Simulation summary

formula, space group, case, method, remark, result
near-interface O vacancy in Al₂SiO₅/GaN(0001), -, "3.0 Å into the amorphous Al2SiO5 from interface 1, the Ga face, (0001), of GaN against Al2SiO5, total charge +1, reaction: H in the O vacancy → the vacancy + H on a nearby anion", r²SCAN + transition-state theory with a kT/h prefactor, one path at one site in one model; the products have a lower arrangement; not checked against measurements, zero-point-corrected log10 of the reverse reaction rate in s⁻¹ at 125 °C 4.7; zero-point-corrected log10 of the reverse reaction rate in s⁻¹ at 400 °C 8.3
amorphous In-Zn oxide (In:Zn = 1:3), -, "O atom (bonded to 3 Zn; 2.91 Å from the defect) at an O vacancy with one H 3.7 Å away (charge -1; as H on metal; the missing O was bonded to 4 Zn; the metals nearest to the vacant site are Zn at 1.3 Å, Zn at 1.7 Å, Zn at 1.7 Å, Zn at 2.8 Å and In at 3.3 Å)", LAK on r²SCAN geometries, "such values missed their lab check; a learned potential made the glass; it may ionize in a larger cell; metals trap two of the electrons, and in HSE06 such forms are almost never as stable as charge +1; includes a lasting rearrangement of the glass", ¹⁷O quadrupole coupling C_Q (eQV_zz/h) -2.59 MHz
MoSi2, I4/mmm, "cleavage through a sheet of Mn on Mo sites in the (001) plane, C11b structure, 2.44 Mn per nm² or 1 per 4 primitive cells of the plane, neutral cell, cut between atomic planes 1.33 Å apart, with Si outermost on both sides, with Mn on the relaxed surface after cleaving", r2SCAN meta-GGA, -, QTAIM atomic charge q(Mn) -0.02 e; closest Mn-Si contact 2.367 Å; height of manganese relative to the outermost substrate atom -1.41 Å; magnetic moment on the Mn atom 1.51 μB
substitutional Al on an Mo site at the coincidence interface between tetragonal MoSi₂(110) and Ti(0001), -, "one impurity atom per 0.71 nm², near-coincidence match of 4:9 surface cells, in-plane rotation 0.1°, misfit accommodated by straining the titanium 2.8% and 2.5%", RPBE, "the same calculation in r2SCAN missed its lab check; an idealized interface, with no sites tried inside the Ti; the conductor would break within itself first", "Rice-Wang change in work of separation per solute atom, solute on the Ti fracture surface (negative if embrittling) 0.51 eV"